* C₂H₂ adsorbate on non-crystalline SiO₂ with an areal density of 4.1 OH groups per nm², coverage 0.69 per nm², reacted: 1 of its C on 1 O, 1 of its C on 1 Si, inserted into a surface bond, and in the surface 1 Si-O bond opened: r2SCAN+rVV10 (remark: this method missed its lab check; one small patch, and a learned potential made the glass; the surface is metastable, as it has a lower form; other products may be lower) reactive adsorption energy E_ads vs. gas-phase adsorbate (more negative = stronger binding) -1.34 eV
* indium gallium zinc oxide (InGaZnO₄) (space group P2/m), fluorine in an interstitial position adjacent to tin on the gallium site (Fᵢ–Sn_Ga), Ga and Zn ordered in rows, charge +1, spin 1/2, about Cs symmetry, nucleus: O with 1 Ga at 1.90 Å and 2 Zn at 1.99 Å, 2.22 Å from the atom with the most spin: HSE06 ¹⁷O hyperfine coupling (Axx + Ayy + Azz)/3 -66.0 MHz, ¹⁷O anisotropic hfi parameter (A∥ − a)/2 -71.9 MHz, ¹⁷O NQCC -5.74 MHz, ηQ 0.16, local spin population from Voronoi analysis 0.433 electrons, s-orbital spin population in the atom's PAW sphere 0.011 electrons